* PtSnSe (Pca21): GLLB-SC theoretical GLLB-SC band gap 0.27 eV
* KGaSb4 (Pnma, #62): GLLB-SC theoretical GLLB-SC band gap 0.65 eV